Computed values

At the the filling of voids (the only filling that fitted) level, the cesium cobalt sulfide Cs2CoS3 (C2/m) (element: Cs) shows a Cs atoms taken up per formula unit of 0.5.